Computed values

According to HSE06 hybrid DFT, the (001) surface of ZrCuSi in Pnma (14.4 Å film) has a computed electronic band gap of 0.00 eV.
At the optB88-vdW level, sulfur replacing selenium in palladium selenide (Pd₃Se₂) in R3, No. 146 (substitution level 1/14) shows a density of electronic states g(E) within roughly 0.4 eV on either side of the Fermi level of 0.400 states/eV per atom.